Simulation summary

Formula, System, Method, Remark, "Zn 2p3/2 BE (vs. E_vac of the adsorbate-free surface, one-point calibration to experiment) [eV]"
"hydroxylated wurtzite ZnO(0001), with 5.6 bridging OH per nm²", "surface Zn atom (bonded to 4 O, and to Cl of the adsorbate; 1.2 Å below the adsorbate-free surface's top heavy atom) beside reacted TaCl5 (split into Cl4Ta (on O and Zn) and Cl (on Zn)), coverage 0.92 per nm²", PBEsol ΔSCF on r2SCAN+rVV10 geometries, "its lab check passed, but had no case like this; the slab has an unscreened polarization field; the slab's own field lowers the top's lines by roughly 0.2 eV against the substrate's; its calibration, in a metal, may not carry over; other products may be lower", 1024.30